Computed values

When the 180° domain wall on (100) in polar orthorhombic (Pca21) ZrO2 (with the tetragonal pattern kept and the polar layers in register, at +1% biaxial strain across the polar axis) is calculated with LDA on r2SCAN+rVV10 geometries (remark: not checked against measurements), the DW energy is 201.7 mJ/m² and the coherent domain-wall motion barrier per step, with O kept in its cation tetrahedron is 85.2 mJ/m².